Formula & Space group & Case & Theory & Ionization potential (IP) [eV] \\
\hline
Br₂Mg & P-3m1 & (01-13)-oriented surface, Br termination above Mg, from the bulk band edges & HSE06 & 7.75 \\
Fe₂La₂S₅ & Cmc2₁ & (0 1 0)-oriented surface, FeS₂ termination above S, from the bulk band edges & HSE06 & 5.82 \\
TiBr2 & P-3m1 & (10-11) surface, ending in Br over Ti, from the bulk band edges & HSE06 & 5.96 \\
F₄Sn & I4₁/amd & (1 0 1)-oriented surface, F termination above F and 2 F, from the bulk band edges & r²SCAN & 11.01 \\
Ba2EuTaO6 & R-3 & (11-20) surface, ending in half a plane of O over O, from the bulk band edges & HSE06 & 6.88 \\
La₃O₇W & P2₁/m & (1 2 -1)-oriented surface, O termination above O and O, from the bulk band edges & HSE06 & 3.68 \\
In2AsP & I-42d & (110) surface, ending in In2AsP over In2AsP, from the bulk band edges & r²SCAN+rVV10 & 5.24 \\
CsGdS2 & R-3m & (10-14) surface, ending in S over CsGd, from the bulk band edges & r²SCAN+rVV10 & 4.64 \\